Simulation summary

When a neutral S monovacancy (V_S) (site 3 of 4) in ZrTi2SnS8 in P2/m (24-atom cell, from the pure elements) is calculated with r2SCAN+D3(BJ)-ATM, the energy of formation is 2.12 eV.
When neutral antisite Al on the P sublattice (Al_P) (site 3 of 6) in In3GaAl2P6 in Pm (24-atom cell, from the pure elements) is calculated with HSE06 (remark: doubtful: it includes the strain energy of another functional's geometry), the energy of formation is 3.85 eV.
When a neutral S monovacancy (V_S) (site 3 of 3) in SbS in P-3m1 (36-atom cell, S-rich) is calculated with MACE-MPA-0 (machine-learned potential) (remark: doubtful: it includes the strain energy of another functional's geometry), the energy of formation is 1.16 eV.
We ran LDA on a neutral Se monovacancy (V_Se) (site 1 of 3) in ordered MoSSe0.75Te0.25 in Cm (24-atom cell, from the pure elements) (remark: doubtful: it includes the strain energy of another functional's geometry) and found that its energy of formation is 3.09 eV.
We ran HSE06 on a neutral N monovacancy (V_N) (site 5 of 8) in GaAl4B3N8 in Cm (48-atom cell, from the pure elements) and found that its energy of formation is 5.10 eV.
We ran r²SCAN on neutral antisite As on the Al sublattice (As_Al) (next to 4 As) in In3Al3P2As4 in C222 (24-atom cell, from the pure elements) and found that its energy of formation is 2.82 eV.
When a neutral O monovacancy (V_O) (site 2 of 6) in ordered Al2Ge0.5Si0.5O5 in Amm2 (48-atom cell, from the pure elements) is calculated with MACE-MPA-0+D3(BJ) (machine-learned potential), the energy of formation is 7.69 eV.
When neutral antisite Sb on the In sublattice (Sb_In) (site 5 of 5) in In5Ga2As3Sb4 in Cm (42-atom cell, from the pure elements) is calculated with MACE-MPA-0 (machine-learned potential), the energy of formation is 0.88 eV.
We ran PET-OMat-S (machine-learned potential) on neutral antisite Ge on the Mn sublattice (Ge_Mn) (next to 3 Al, 2 Ge and 7 Mn) in Mn4AlGe in Pmc2_1 (24-atom cell, from the pure elements) and found that its energy of formation is 0.54 eV.
When the neutral B interstitial (B_i) in Ru2Co3Ni in Pm (36-atom cell, from the pure elements) is calculated with GAM (remark: doubtful: it includes the strain energy of another functional's geometry), the energy of formation is 1.08 eV.
When the neutral O interstitial (O_i) in BaTi4S8 in R-3m (26-atom cell, from the pure elements) is calculated with r²SCAN, the energy of formation is -0.72 eV.
When the neutral Li interstitial (Li_i) in AuGa5Te8 in P-42m (28-atom cell, from the pure elements) is calculated with PBEsol, the energy of formation is -0.76 eV.